Computed values

Compound, Space group, Case, Method, Remark, Net spin moment of the cell [μB], Largest spin moment on one atom [μB]
Hf2GeSiO8, C2, "Ta substituting for Hf (site 2 of 2), 1 in 4", PBE, doubtful: it relaxed to a cell whose proportions differ from the given one's by over 8%, 0.999, 0.712
Y3InC, Pm-3m, "neutral Y-on-In antisite, 35-atom cell", PBEsol, "doubtful: the moment doesn't fit the electron count, so bands are partly filled on this k-mesh", 4.505, 0.428